monoclinic Li₂CaBr₄ (C2/m, no. 12) by HISS => theoretical min. direct gap 6.458 eV
HfRh2Al5 (I4/mmm), (100) surface, 6.1 Å film by PET-MAD-S 1.6 (machine-learned potential) => surface energy per unit area 2.04 J/m2
orthorhombic Sc₂InAl₃N₆ (Pmm2, no. 25), substitutional Cd on the Al site (CdAl) (site 3 of 3), 1 of 12 replaced by HSE06 => unit-cell parameter a 3.037 Å, b 4.478 Å, lattice parameter c 9.097 Å, mean distance between the dopant and its 6 nearest neighbours 2.270 Å, change in cell volume per atom 2.950 %
monoclinic Y₂Cr₂C₃ (C2/m, no. 12), (010)-oriented surface, 5.0 Å thick by PBEsol+DMFT => largest long-lived d-shell local moment in the paramagnetic state 0.437 μ_B, largest instantaneous d-electron local moment 1.871 μ_B, QP mass enhancement 1.244
monoclinic Y₃Fe₂Ge₇ (P2/m, no. 10), substitutional Sb on the Ge site (SbGe) (site 4 of 4), 1 of 14 replaced by PBEsol => ΔE_sub 0.49 eV
W2RuCuAl4 (Pmm2), neutral Al vacancy (next to 6 Al, 2 Ru and 4 W), 32-atom cell by HSE06 => density of states within about 0.4 eV of the Fermi energy 0.326 states/eV per atom
tetragonal LaIrSbO (P4/nmm, no. 129), neutral Sb-on-Ir antisite (SbIr), 32-atom host supercell, chemical potentials taken from the elemental phases by PBEsol => formation energy 1.94 eV
trigonal VMo₂CrN₄ (P3m1, no. 156), substitutional Ta on the vanadium site (Ta_V), 1 of 4 replaced by PBEsol (remark: doubtful) => largest local spin magnetic moment μ_spin 1.030 μ_B
InGa2P2Sb (Imm2), (010) surface, 10.3 Å film by r2SCAN => theoretical min. direct gap 0.488 eV
monoclinic ordered GaSe₀.₇₅S₀.₂₅ (C2/m, no. 12) by HSE06+D3(BJ) (remark: doubtful) => m_e* 0.47 m_e
tetragonal YZnRhGe₂ (I4̄m2, no. 119), neutral vacant Rh site (VRh), 25-atom host supercell by r2SCAN+D3(BJ)-ATM => density of states within about 0.4 eV of the Fermi energy 0.352 states/eV per atom
trigonal V₃MnGa₂C₂ (P3m1, no. 156), substitutional Pb on the Ga site (Pb_Ga) (next to 6 Ga and 6 V), Pb doping level: 12.5% by BEEF-vdW => density of states within about 0.4 eV of the Fermi energy 0.658 states/eV per atom, spin polarization near the Fermi level 2.81 %, total magnetic moment per cell 7.585 μ_B, largest local spin magnetic moment μ_spin 1.861 μ_B